DFT results

| Crystal | Symmetry | Functional | Remark | Bulk modulus [GPa] |
|---|---|---|---|---|
| C₆H₁₂CuN₂O₈ | P-1 | rVV10 | - | 19 |
| LaAu₂Hg₂ | I4/mmm | DFT-r2SCAN | - | 83 |
| MnCu3Te4 | P-43m | DFT-PBEsol | - | 25 |
| Mg₂HgS₂Te | Imm2 | DFT-PBEsol | - | 49 |
| Mn₄C₃O | Cmmm | DFT-PBEsol | - | 263 |
| Co₇Rh | Imm2 | MACE-MPA-0 (machine-learned potential) | - | 203 |
| Nb2V3Pt | Cmmm | SevenNet-l3i5 (machine-learned potential) | - | 188 |
| TaRu₃ | I4/mmm | MACE-MPA-0 (machine-learned potential) | - | 261 |
| V₂RhPt | P4/mmm | PET-OMat-S (machine-learned potential) | - | 225 |
| NbAs₂ | Pa-3 | MACE-MPA-0 (machine-learned potential) | doubtful: the cell is unstable against strain in DFT | 90 |
| Mg4Ge4Te3SSe4 | P1 | PET-OMat-S (machine-learned potential) | - | 40 |
| In₅AlP₅Bi | P3m1 | PET-OMAD-S (machine-learned potential) | - | 59 |